First-principles data

[DLPNO-CCSD(T)/CBS//B3LYP-D4 plus ωB97M-V/SMD solvation] Si–Br bond cleavage by F⁻ in SiH₂(SiH₃)–Br (a cluster model of halogen-etched silicon) in aqueous solution, 3 additional explicit H₂O, etchant at 1 mol L⁻¹, associative reaction path (remark: this method missed its lab check): free energy of the pre-reaction complex with respect to the isolated reactants at 25 °C = 34.4 kJ mol⁻¹, Gibbs free energy of the intermediate (adduct) relative to the separated reactants at 25 °C = -30.1 kJ mol⁻¹, ΔG(separated reactants → product complex) at 25 °C = -47.5 kJ mol⁻¹
[LC-ωPBE-D3(BJ)/SMD//B3LYP-D4] oxidation by aqueous HO₂⁻ of the Si-Si bond at a (100)-like SiH₂-Si edge site of the H-terminated Si10 cage model of silicon, microsolvated by 3 additional H2O, c(etchant) = 1 mol/L, oxidation in multiple steps (remark: this method missed its lab check): free energy of the pre-reaction complex with respect to the isolated reactants at 25 °C = 32.3 kJ mol⁻¹, G(TS1) − G(separated reactants) for Si–O formation at 25 °C = 37.9 kJ mol⁻¹, Gibbs free energy of the intermediate (adduct) relative to the separated reactants at 25 °C = 29.8 kJ mol⁻¹, Gibbs free energy of TS2 (Si–O bond formation, Si–Si and O–O bond cleavage) relative to the separated reactants at 25 °C = 71.4 kJ mol⁻¹, ΔG(separated reactants → product complex) at 25 °C = -444.3 kJ mol⁻¹
[ωB97M-V/C-PCM//B3LYP-D4] aqueous cleavage of the Si-O bond of Si(CH2NH2)(OH)2-OSiH3 (a cluster model of a low-k film or a silane's monolayer) by acid hydrolysis with H3O⁺, 3 additional explicit H₂O, etchant at 1 mol L⁻¹, associative reaction path (remark: this method missed its lab check): free energy of the pre-reaction complex with respect to the isolated reactants at 25 °C = -91.0 kJ mol⁻¹, Gibbs free energy of the intermediate (adduct) relative to the separated reactants at 25 °C = -13.3 kJ mol⁻¹, ΔG(separated reactants → product complex) at 25 °C = -73.6 kJ mol⁻¹
[ωB97M-V/C-PCM//B3LYP-D4] the aqueous cleavage of the Si-O bond of Si(CH3)(OH)2-OSiH3 (a cluster model of a low-k organosilicate) by water (helped by NH3), 3 further explicit waters, etchant at 1 mol/L, associative path (remark: this method missed its lab check): free energy of the pre-reaction complex with respect to the isolated reactants at 25 °C = 23.6 kJ mol⁻¹, G(TS1) − G(separated reactants) for Si–O bond formation with H transfer at 25 °C = 65.3 kJ mol⁻¹, Gibbs free energy of the intermediate (adduct) relative to the separated reactants at 25 °C = 65.0 kJ mol⁻¹, G(TS2) − G(separated reactants) for the Si–O bond-breaking step at 25 °C = 73.0 kJ mol⁻¹, ΔG(separated reactants → product complex) at 25 °C = 29.7 kJ mol⁻¹